First-principles data

With hybrid DFT (HSE06), we obtain for a B interstitial defect in 4H-silicon carbide (4H polytype, charge +1) (remark: from a small supercell, whose images affect the defect strongly) an on-site spring constant k_min of boron in the most compliant direction of 10.9 eV/Å², an on-site force constant of B along the intermediate principal axis of 13.7 eV/Å² and a B self-force constant along the stiffest principal axis of 13.7 eV/Å².
With DFT (PBEsol), we obtain for a B interstitial defect in β-silicon nitride in P6_3/m (charge +1) (remark: its small supercell probably lowers the symmetry) an on-site spring constant k_min of boron in the most compliant direction of 7.4 eV/Å², an on-site force constant of B along the intermediate principal axis of 22.9 eV/Å² and a B self-force constant along the stiffest principal axis of 39.7 eV/Å².
Calculations on B on Ga's site in α-Ga2O3 in R-3c (neutral, B relaxed off the site) with DFT (PBEsol) yield an on-site spring constant k_min of boron in the most compliant direction of 13.1 eV/Å², an on-site force constant of B along the intermediate principal axis of 38.9 eV/Å² and a B self-force constant along the stiffest principal axis of 38.9 eV/Å².
With hybrid DFT (HSE06), we obtain for a B interstitial defect in cubic carbon in Fd-3m (charge -1) (remark: from a small supercell, whose images affect the defect strongly) an on-site spring constant k_min of boron in the most compliant direction of 37.1 eV/Å², an on-site force constant of B along the intermediate principal axis of 39.0 eV/Å² and a B self-force constant along the stiffest principal axis of 42.1 eV/Å².
With DFT (PBEsol), we obtain for substitutional B on the Mg site in magnesium oxide (neutral, 1 unpaired electron, B relaxed off the site) an on-site spring constant k_min of boron in the most compliant direction of 16.3 eV/Å², an on-site force constant of B along the intermediate principal axis of 18.0 eV/Å² and a B self-force constant along the stiffest principal axis of 18.0 eV/Å².
With hybrid DFT (HSE06), we obtain for a B interstitial defect in gallium nitride (charge +3) (remark: from a small supercell, whose images affect the defect strongly) an on-site spring constant k_min of boron in the most compliant direction of 16.9 eV/Å², an on-site force constant of B along the intermediate principal axis of 34.3 eV/Å² and a B self-force constant along the stiffest principal axis of 34.3 eV/Å².